DFT results

Ga at the Al position adjacent to the Cu interstitial (Ga_Al–Cu_i) in alpha-Al2O3 (R-3c, rhombohedral) (charge +1, atom: Ga with 6 O at 1.87 to 2.12 Å, part of the defect) was studied in r2SCAN meta-GGA, where its ground-state q_Bader(Ga) equals 1.97 e.
Cd on Ga's site next to interstitial Ga in wurtzite GaN (P63mc) (charge +2) was studied in r2SCAN meta-GGA, where its avg. Bader charge (2 Ga sites, 3.2 Å from defect center) equals 1.61 e, its avg. Bader charge (2 Ga sites, 3.4 Å from defect center) equals 1.59 e, its avg. Bader charge (2 N sites, 3.5 Å from defect center) equals -1.61 e and its Bader charge of one Ga atom 3.6 Å from the defect center equals 1.60 e.
Cd at the Ga position adjacent to S at the P position (Cd_Ga–S_P) in zinc-blende GaP (charge 0) was studied in r2SCAN meta-GGA, where its avg. Bader charge (3 Ga sites, 3.0 Å from defect center) equals 0.87 e, its avg. Bader charge (3 P sites, 3.1 Å from defect center) equals -0.80 e, its avg. Bader charge (2 P sites, 4.0 Å from defect center) equals -0.80 e, its avg. Bader charge (3 P sites, 4.8 Å from defect center) equals -0.80 e and its avg. Bader charge (3 Ga sites, 4.9 Å from defect center) equals 0.80 e.
Within r2SCAN meta-GGA, S on O's site next to Zn on Ga's site in beta-Ga2O3 (C2/m) (charge +3, on the Ga site with 6 O at 1.94 to 2.08 Å and the O site with 4 Ga at 1.87 to 2.07 Å) is found to have a Bader charge of one Ga atom 3.2 Å from the defect center of 1.79 e, a Bader charge of one O atom 3.6 Å from the defect center of -1.30 e, a Bader charge of one O atom 3.7 Å from the defect center of -1.27 e, an avg. Bader charge (2 Ga sites, 3.8 Å from defect center) of 1.90 e and a Bader charge of one O atom 4.0 Å from the defect center of -1.29 e.
Ga on V's site in VN (P-6m2) was studied in r2SCAN meta-GGA, where its QTAIM atomic charge q(Ga) equals 1.45 e, its local magnetic moment on Ga equals 0.04 Bohr magnetons, its relaxation volume equals 2.8 Å^3, its shortest gallium-nitrogen distance equals 2.12 Å and its shortest gallium-vanadium distance equals 2.64 Å.
Within r2SCAN meta-GGA, a Ga antisite on the As site adjacent to a Ga antisite on the As site (Ga_As–Ga_As) in zinc-blende GaAs (F-43m, cubic) (charge -2, atom: Ga with 4 Ga at 2.37 to 2.50 Å, part of the defect) is found to have a ground-state q_Bader(Ga) of -0.03 e and a Δq_Bader(Ga) relative to the pristine bulk of -0.70 e.
interstitially incorporated Ga in amorphous TiO2 (charge +3, mean over cells) was studied in r2SCAN meta-GGA (remark: a learned potential made the glass), where its Bader charge of Ga at the start of migration equals 2.01 e, its net spin moment at the start of migration equals 0.0 Bohr magnetons, its Ga nearest-neighbor distance before migration equals 1.85 Å and its E_strain(IS) of the amorphous host, migration equals 3.58 eV.
Within r2SCAN meta-GGA, Ga on Si's site next to a vacancy of C in 4H-SiC (P63mc) (4H polytype, charge +1, on the C site with 4 Si at 1.89 Å and the Si site with 4 C at 1.89 to 1.90 Å, atom: Ga with 3 C at 1.97 Å, part of the defect) (remark: the vacancy's electrons may be shared out unevenly) is found to have a ground-state q_Bader(Ga) of 1.06 e.
A Ga atom (in C2H6Ga; bonded to 2 C, and to 2 O of the surface) of reacted GaMe3 (split into C2H6Ga (on O) and CH3O (with O from the slab, with no bond to the surface)) on bare Cu2O(111) (coverage 0.81 per nm²) was studied in r2SCAN on r2SCAN+rVV10 geometries (remark: another termination may be more stable; the surface is metastable, as it has a lower form; includes a rearrangement of the slab; other products may be lower), where its Bader atomic charge q(Ga) in the electronic ground state equals 1.47 e, its Bader charge on Ga in the core-hole state, including the charge of the hole equals 1.79 e and its ΔN_Bader of the adsorbate (core-hole state minus ground state, overestimates charge transfer) equals 0.23.
Within r2SCAN meta-GGA, interstitially incorporated Ga in amorphous La2O3 (charge +1, mean over cells' lowest sites) (remark: a learned potential made the glass; charge or spin leaves the guest in some cells) is found to have an electrons lost by Ga according to Bader charge analysis of 1.08 e and a total spin moment M_tot of 0.0 Bohr magnetons.
Within r2SCAN meta-GGA, an extra Ga atom in amorphous Y2O3 (charge +3, mean over cells) (remark: a learned potential made the glass) is found to have a Bader charge of Ga at the start of migration of 1.92 e, a net spin moment at the start of migration of 0.0 Bohr magnetons, a Ga nearest-neighbor distance before migration of 1.90 Å and an E_strain(IS) of the amorphous host, migration of 6.17 eV.
Within r2SCAN on r2SCAN+rVV10 geometries, a surface Ga atom (bonded to 3 O, and to N of the adsorbate; 1.0 Å below the adsorbate-free surface's top heavy atom) beside reacted Zr(NEtMe)4 (turned into C12H33N4Zr (with H from the slab, on Ga and O)) on amorphous InGaZnO4 with 6.9 OH groups/nm² (coverage 0.43 per nm²) (remark: one small patch, and a learned potential made the glass; the surface is metastable, as it has a lower form; other products may be lower) is found to have a Bader atomic charge q(Ga) in the electronic ground state of 1.83 e and a Bader charge on Ga in the core-hole state, including the charge of the hole of 2.20 e.
A Ga atom (in C4H12GaN2; bonded to 2 N, and to 2 O of the surface) of the adsorbed product of the step O-H* + Ga(NMe2)3 → O-Ga(NMe2)2* + HNMe2 on hydroxylated monoclinic HfO2(-111), with 2.3 terminal OH and 2.3 bridging OH per nm² (coverage 0.76 per nm²) was studied in r2SCAN on r2SCAN+rVV10 geometries (remark: the product may have lower forms), where its Bader atomic charge q(Ga) in the electronic ground state equals 1.69 e, its Bader charge on Ga in the core-hole state, including the charge of the hole equals 2.01 e and its ΔN_Bader of the adsorbate (core-hole state minus ground state, overestimates charge transfer) equals 0.32.
Within r2SCAN meta-GGA, Ga migration by the interstitial mechanism in MoC (P-6m2) is found to have a Q_Bader(Ga), lowest-energy state of 0.44 e, a Ga magnetic moment in the lowest-energy configuration of 0 Bohr magnetons, a relaxation volume in the lowest-energy state of 16.2 Å^3, a d_min(Ga-C) in the lowest-energy configuration of 1.87 Å and a d_min(Ga-Mo) in the lowest-energy configuration of 2.34 Å.